{"compound": "hexagonal Zn7Ag", "space_group": "P-6m2, hexagonal", "method": "r²SCAN", "remark": "doubtful: the cell and its end members may not have kept one structure", "mixing energy relative to Zn and Ag in the P63/mmc structure [meV/atom]": -17.55}